Computed values

amorphous AlF3, ligand transfer F* + TiCl4 → Cl* + TiFCl3, which hands Cl to a top Al atom (originally bonded to 5 F), 1.39 nm² cell | ωB97M-V//r2SCAN+rVV10 (remark: r2SCAN+rVV10 missed its lab check on barriers; a lower path may exist; one site of one small amorphous model; the barrier may be largely the molecule's release from another site) | E(TS) − E(adsorbed state): 0.70 eV | transition-state energy relative to the separated reactants: -0.10 eV | activation energy of the reverse reaction, measured from the adsorbed products: 0.88 eV | maximum energy climb along the path through desorption, from any state to a later one: 1.04 eV
bare Si₀.₅Ge₀.₅(100) in the p(2×2) buckled-dimer reconstruction, etch step (*Ge)(*GeF)(*Si)SiF → (*Ge)(*Si)SiF2 + *Ge (F moving from its neighbour; once the site has reacted with 1 F2), 1.22 nm² surface cell | RPBE//r2SCAN+rVV10 (remark: r2SCAN+rVV10 missed its lab check on barriers; one random arrangement of the alloy) | reaction barrier height: 1.08 eV | reverse activation energy: 0.87 eV